Computed values

When Zr2TaN3 (No. 71) is calculated with DFT (PBEsol), the bulk modulus is 297 GPa.
We ran r2SCAN meta-GGA on GaY2Ag (No. 225) and found that its bulk modulus is 73 GPa.
We ran HSEsol+SOC on ordered CdS0.75Te0.25 (No. 8) and found that its bulk modulus is 57 GPa.
When TaNb (Cmme) is calculated with PET-OMat-S (machine-learned potential), the bulk modulus is 177 GPa.
We ran DFT (PBEsol) on Rb2PdH2 (No. 139) and found that its bulk modulus is 17 GPa.
When ruthenium monosilicide (No. 62) is calculated with DFT (PBEsol), the bulk modulus is 242 GPa.
When PbB2ZrSO5 (No. 1) is calculated with DFT (PBEsol), the bulk modulus is 65 GPa.
When RbSr2O6At (No. 148) is calculated with DFT (PBEsol), the bulk modulus is 51 GPa.
When Ca2PdSe (No. 166) is calculated with DFT (PBEsol), the bulk modulus is 49 GPa.
When Ba2SrMgS4 (No. 10) is calculated with DFT (PBEsol), the bulk modulus is 52 GPa.
When RaAlO6I (No. 149) is calculated with DFT-LDA, the bulk modulus is 106 GPa.
We ran SevenNet-0 (machine-learned potential) on La2AsS (No. 123) and found that its bulk modulus is 74 GPa.
We ran r2SCAN meta-GGA on YAu5 (No. 216) and found that its bulk modulus is 133 GPa.
We ran DFT (PBEsol) on CaSF (No. 12) (remark: doubtful: it relaxed to a cell whose proportions differ from the given one's by over 8%) and found that its bulk modulus is 65 GPa.
When BaMn2Bi2O (No. 123) is calculated with DFT (PBEsol), the bulk modulus is 57 GPa.
When ordered K2NaP0.5As0.5 (No. 187) is calculated with DFT (PBEsol), the bulk modulus is 18 GPa.